Computed values

When the V_La× defect in Al3RhLa3Ge2 (P31m, trigonal) (27-site supercell) is calculated with r²SCAN+SOC, the DOS near EF (about ±0.4 eV) is 0.373 states/eV per atom.
We ran SG4 on GaRhY (Pnma, orthorhombic) and found that its DOS near EF (about ±0.4 eV) is 0.601 states/eV per atom.
We ran rev-vdW-DF2 on the P_Bi defect in BiNiTe (P3m1, trigonal) (sublattice concentration 1/9) and found that its DOS near EF (about ±0.4 eV) is 0.524 states/eV per atom.
When a neutral W vacancy (site 2 of 3) in NbW3S3Se5 (Cm) (24-atom cell) is calculated with vdW-DF-cx (remark: doubtful: the cell, or its vacuum, may be too small for this result), the DOS near EF (about ±0.4 eV) is 0.183 states/eV per atom.
When Ge14Sb2Se19 (P1, triclinic) (close dopant pair) is calculated with HSE06, the DOS near EF (about ±0.4 eV) is 0.270 states/eV per atom.
When the Sn_Pd defect (4-fold site) in Pd2Si (P31m, trigonal) (sublattice concentration 1/18) is calculated with HSE06, the DOS near EF (about ±0.4 eV) is 0.190 states/eV per atom.
We ran r2SCAN on the V_Pt× defect (site 1 of 4) in Pt7HfCa2P3 (I-4m2, tetragonal) (26-site supercell) and found that its DOS near EF (about ±0.4 eV) is 0.312 states/eV per atom.
We ran HSE06 on Rh2CrSe4 (P-1, triclinic) and found that its DOS near EF (about ±0.4 eV) is 0.163 states/eV per atom and its maximum site-projected spin moment is 3.527 Bohr magnetons.
We ran HISS on Ge substituting for Si (site 2 of 2) in W2TiSi2C5 (R3m) (1 in 8) (remark: doubtful: the cells may differ in a second way, such as a distortion that only some of them made, so their differences needn't come from the stated change) and found that its DOS near EF (about ±0.4 eV) is 0.239 states/eV per atom.
When Ca4AsP7 (Cm, monoclinic) is calculated with r2SCAN, the DOS near EF (about ±0.4 eV) is 0.175 states/eV per atom.
We ran r2SCAN on Ag substituting for Au in Au2In3 (P-3m1) (16.7% Ag) and found that its DOS near EF (about ±0.4 eV) is 0.341 states/eV per atom.
We ran vdW-DF2 on F substituting for N in Ti4N (Pm-3m) (25% F) and found that its DOS near EF (about ±0.4 eV) is 0.975 states/eV per atom.